Simulation summary

[hybrid DFT (HSE06)] orthorhombic perovskite NbSrO3 (remark: doubtful: it includes the strain energy of another functional's geometry): ΔE_f = -2.88 eV atom⁻¹
[MACE-MPA-0 (machine-learned potential)] monoclinic Al4In3P6As [Cm], Ge_Al center (site 3 of 4), 1 in 12: energy of substitution = 1.49 eV
[rVV10] hexagonal ordered InSe0.5S0.5 [P63mc], sheet, 2 layers: calculated minimum direct energy gap = 0.968 eV
[HISS+SOC] La3AuS6 [P-1], (110) surface, 7.1 Å film: calculated minimum direct energy gap = 2.170 eV
[WC] orthorhombic SnCuNb(010) surface [Pnma], 7.8 Å film (remark: doubtful: it includes the strain energy of another functional's geometry): surface energy σ = 1.79 J m-2
[DFT (r2SCAN)] HfTi2N3 [C2/m]: volume = 10.3 A^3/atom
[DFT-PBEsol] monoclinic W2Zr13Hf3P18 [C2], far pair (remark: doubtful: the cell, or its vacuum, may be too small for this result): pair interaction energy (negative = attractive) = 0.205 eV
[r2SCAN+SOC] tetragonal ordered Sn0.25Ge0.75 [I-42d], neutral V_Ge center (next to 2 Ge and 2 Sn), 32-atom cell: density of states N(E) averaged over approximately E_F ± 0.4 eV = 0.186 states/eV per atom
[PET-OMat-S (machine-learned potential)] hexagonal AuAgBa2As2 [P-6m2], neutral V_Au center, 24-atom cell, from the pure elements: E_form = 0.78 eV
[r2SCAN+D3(BJ)-ATM] trigonal TlCdCsCl6 [P312]: electron effective mass m* = 1.21 m_0
[rev-vdW-DF2] Ba2Cu4Zn5 [C2/m], (100) surface, 10.2 Å film (remark: doubtful: it includes the strain energy of another functional's geometry): surface energy σ = 1.04 J m-2
[hybrid DFT (HSE06)] orthorhombic GaS (gallium(II) sulfide) [Pnnm]: calculated maximum gap around the Fermi energy = 2.646 eV, calculated energy separation between the highest filled and lowest empty states = 2.646 eV [experiment: GaS (P63/mmc): band gap 2.5 eV]
[DFT-PBEsol] cubic AlCoIrHf [F-43m]: unit-cell parameter a = 6.148 Å, mass density = 13.05 g/cm^3, avg. NN distance r_NN = 2.662 Å, minimum interatomic distance = 2.662 Å
[r2SCAN+SOC] tetragonal PtMg2(101) surface [I4/mcm], 18.9 Å film (remark: doubtful): density of states N(E) averaged over approximately E_F ± 0.2 eV = 0.317 states/eV per atom
[DFT (r2SCAN)] orthorhombic MoNbTaP3(010) surface [Amm2], 8.1 Å film (remark: doubtful: the cells may differ in a second way, such as a distortion that only some of them made, so their differences needn't come from the stated change): surface energy σ = 2.57 J m-2
[PBEsol+D3(BJ)] Cd3S2Te [Imm2], (100) surface, 4.3 Å film: electron affinity = 3.51 eV